With harmonic transition-state theory on RPBE//rev-vdW-DF2, we obtain for the H-elimination step cyclo[CH(O)CHCHCHCHCH]* → cyclo[CCHCH(O)CHCHCH]* + H* on an Rh(211) slab a decadic logarithm of the forward rate coefficient in s⁻¹ at 200 °C of 5.1, a decadic logarithm of the forward rate coefficient in s⁻¹ at 300 °C of 6.5, a decadic logarithm of the forward rate coefficient in s⁻¹ at 400 °C of 7.5 and a log10 of the site-normalized backward rate constant in s⁻¹ at unit coverages, 300 °C of 10.3. With harmonic transition-state theory on rev-vdW-DF2, we obtain for breakdown of Al(C2H5)Cl already adsorbed on Al/Ni-terminated NiAl(110) into AlCl* and C2H5* (remark: this method missed its lab check on barriers) a decadic logarithm of the forward rate coefficient in s⁻¹ at 200 °C of 4.8, a decadic logarithm of the forward rate coefficient in s⁻¹ at 300 °C of 6.1, a decadic logarithm of the forward rate coefficient in s⁻¹ at 400 °C of 7.0 and a log10 of the site-normalized backward rate constant in s⁻¹ at unit coverages, 300 °C of 11.0. Calculations on the surface reaction CHCCCH2CHC_ads → CCHCH2CC_ads + CH_ads over Ir(111) with harmonic transition-state theory on rev-vdW-DF2 (remark: this method missed its lab check on barriers) yield a decadic logarithm of the forward rate coefficient in s⁻¹ at 200 °C of 0.6, a decadic logarithm of the forward rate coefficient in s⁻¹ at 300 °C of 2.8, a decadic logarithm of the forward rate coefficient in s⁻¹ at 400 °C of 4.4 and a log10 of the site-normalized backward rate constant in s⁻¹ at unit coverages, 300 °C of 0.9. With harmonic transition-state theory on RPBE//rev-vdW-DF2, we obtain for MoO2I2* + Si(CH3)3* → MoO2I* + SiI(CH3)3* on Mo(110) a log10 of the site-normalized forward rate constant in s⁻¹ at unit coverages, 200 °C of -7.4, a log10 of the site-normalized forward rate constant in s⁻¹ at unit coverages, 300 °C of -3.5 and a log10 of the site-normalized forward rate constant in s⁻¹ at unit coverages, 400 °C of -0.9. Calculations on surface decomposition of SiCl3N(CH3)2* to SiCl2N(CH3)2* + Cl* on the Si termination of TiSi2(111) in the C54 phase with harmonic transition-state theory on optB88-vdW//rev-vdW-DF2 (remark: the same calculation in rev-vdW-DF2 missed its lab check on barriers) yield a decadic logarithm of the forward rate coefficient in s⁻¹ at 200 °C of 3.3, a decadic logarithm of the forward rate coefficient in s⁻¹ at 300 °C of 4.9, a decadic logarithm of the forward rate coefficient in s⁻¹ at 400 °C of 6.0, a log10 of the site-normalized backward rate constant in s⁻¹ at unit coverages, 300 °C of -0.7 and a log10 of the reaction probability per gas-surface collision at 300 °C of -6.2. Calculations on the H-transfer step from adsorbed CH3 to the Pt(111) surface, CH3* → CH2* + H* with harmonic transition-state theory on RPBE//rev-vdW-DF2 yield a decadic logarithm of the forward rate coefficient in s⁻¹ at 200 °C of 3.7, a decadic logarithm of the forward rate coefficient in s⁻¹ at 300 °C of 5.2, a decadic logarithm of the forward rate coefficient in s⁻¹ at 400 °C of 6.2 and a log10 of the site-normalized backward rate constant in s⁻¹ at unit coverages, 300 °C of 7.5. Calculations on adsorbed NH2 + adsorbed O → adsorbed NH + adsorbed OH on Si-terminated TaSi2(10-12) with harmonic transition-state theory on RPBE//rev-vdW-DF2 (remark: the surface itself rearranges; the barrier may be too low, as DFT didn't follow the whole path) yield a log10 of the site-normalized forward rate constant in s⁻¹ at unit coverages, 200 °C of 2.7, a log10 of the site-normalized forward rate constant in s⁻¹ at unit coverages, 300 °C of 4.4, a log10 of the site-normalized forward rate constant in s⁻¹ at unit coverages, 400 °C of 5.7 and a log10 of the site-normalized backward rate constant in s⁻¹ at unit coverages, 300 °C of 8.3. Calculations on the reaction Mo(NH)(OH)* → Mo(OH)N* + H* on Mo/N-terminated β-Mo2N(001) with harmonic transition-state theory on rev-vdW-DF2 (remark: this method missed its lab check on barriers) yield a decadic logarithm of the forward rate coefficient in s⁻¹ at 200 °C of 1.6, a decadic logarithm of the forward rate coefficient in s⁻¹ at 300 °C of 3.6, a decadic logarithm of the forward rate coefficient in s⁻¹ at 400 °C of 5.1 and a log10 of the site-normalized backward rate constant in s⁻¹ at unit coverages, 300 °C of 3.8. Calculations on bond scission in adsorbed SiClOC(CH3)(CHC(CH3)(O)) yielding the adsorbates SiOC(CH3)(CHC(CH3)(O)) and Cl on the Si-terminated (011) facet of IrSi (cell edges b < a < c) with harmonic transition-state theory on optB88-vdW//rev-vdW-DF2 (remark: the same calculation in rev-vdW-DF2 missed its lab check on barriers) yield a decadic logarithm of the forward rate coefficient in s⁻¹ at 200 °C of 7.8, a decadic logarithm of the forward rate coefficient in s⁻¹ at 300 °C of 8.6, a decadic logarithm of the forward rate coefficient in s⁻¹ at 400 °C of 9.2 and a log10 of the site-normalized backward rate constant in s⁻¹ at unit coverages, 300 °C of 11.5. Calculations on the reaction CH3C* → CH2C* + H* on Co/Si-terminated CoSi(100) with harmonic transition-state theory on r2SCAN+rVV10//rev-vdW-DF2 (remark: the same calculation in rev-vdW-DF2 missed its lab check on barriers; the slab's lower magnetic state isn't used) yield a decadic logarithm of the forward rate coefficient in s⁻¹ at 200 °C of 6.3, a decadic logarithm of the forward rate coefficient in s⁻¹ at 300 °C of 7.4, a decadic logarithm of the forward rate coefficient in s⁻¹ at 400 °C of 8.1 and a log10 of the site-normalized backward rate constant in s⁻¹ at unit coverages, 300 °C of 10.5. Calculations on the reaction MoO(OH)Br2* → MoOBr2* + OH* on Si-terminated hexagonal MoSi2(10-11) with harmonic transition-state theory on optB88-vdW//rev-vdW-DF2 (remark: the same calculation in rev-vdW-DF2 missed its lab check on barriers) yield a decadic logarithm of the forward rate coefficient in s⁻¹ at 200 °C of 9.8, a decadic logarithm of the forward rate coefficient in s⁻¹ at 300 °C of 10.3, a decadic logarithm of the forward rate coefficient in s⁻¹ at 400 °C of 10.7 and a log10 of the site-normalized backward rate constant in s⁻¹ at unit coverages, 300 °C of 2.6. With harmonic transition-state theory on RPBE//rev-vdW-DF2, we obtain for the reaction Mo(N(CH3)2)2* → Mo(CH3NCH2)(N(CH3)2)* + H* on Si-terminated Mo3Si(110) (remark: the barrier may be too low, as DFT didn't follow the whole path) a decadic logarithm of the forward rate coefficient in s⁻¹ at 200 °C of 6.3, a decadic logarithm of the forward rate coefficient in s⁻¹ at 300 °C of 7.6, a decadic logarithm of the forward rate coefficient in s⁻¹ at 400 °C of 8.5 and a log10 of the site-normalized backward rate constant in s⁻¹ at unit coverages, 300 °C of 9.8. Calculations on the reaction SiHCl* → SiH* + Cl* on Si-terminated ZrSi2(021) (axes c < a < b) with harmonic transition-state theory on rev-vdW-DF2 (remark: this method missed its lab check on barriers) yield a decadic logarithm of the forward rate coefficient in s⁻¹ at 200 °C of 8.9, a decadic logarithm of the forward rate coefficient in s⁻¹ at 300 °C of 9.5, a decadic logarithm of the forward rate coefficient in s⁻¹ at 400 °C of 10.0 and a log10 of the site-normalized backward rate constant in s⁻¹ at unit coverages, 300 °C of 2.7. With harmonic transition-state theory on r2SCAN+rVV10//rev-vdW-DF2, we obtain for hydrogen transfer from adsorbed Ta(CH3)3Cl2 to the N-terminated ε-TaN(10-11) surface to form adsorbed Ta(CH2)(CH3)2Cl2 (remark: the same calculation in rev-vdW-DF2 missed its lab check on barriers; it probably has a faster way to split) a decadic logarithm of the forward rate coefficient in s⁻¹ at 200 °C of 9.8, a decadic logarithm of the forward rate coefficient in s⁻¹ at 300 °C of 10.4, a decadic logarithm of the forward rate coefficient in s⁻¹ at 400 °C of 10.8, a log10 of the site-normalized backward rate constant in s⁻¹ at unit coverages, 300 °C of -3.0 and a log10 of the reaction probability per gas-surface collision at 300 °C of 0.0. With harmonic transition-state theory on r2SCAN+rVV10//rev-vdW-DF2, we obtain for the reaction Ti(CH3)2(Cp)* → Ti(CH3)(Cp)* + CH3* on Al-terminated Al3Ti(110) (remark: the same calculation in rev-vdW-DF2 missed its lab check on barriers; may include the slab's own magnetism) a decadic logarithm of the forward rate coefficient in s⁻¹ at 200 °C of 11.7, a decadic logarithm of the forward rate coefficient in s⁻¹ at 300 °C of 11.9, a decadic logarithm of the forward rate coefficient in s⁻¹ at 400 °C of 12.1 and a log10 of the site-normalized backward rate constant in s⁻¹ at unit coverages, 300 °C of 11.4. Calculations on the reaction CH3N(C)CH2CO* → CH3N(C)CH2* + CO* on Ni(111) with harmonic transition-state theory on optB88-vdW//rev-vdW-DF2 (remark: the same calculation in rev-vdW-DF2 missed its lab check on barriers) yield a decadic logarithm of the forward rate coefficient in s⁻¹ at 200 °C of 7.8, a decadic logarithm of the forward rate coefficient in s⁻¹ at 300 °C of 8.9, a decadic logarithm of the forward rate coefficient in s⁻¹ at 400 °C of 9.7 and a log10 of the site-normalized backward rate constant in s⁻¹ at unit coverages, 300 °C of 4.5.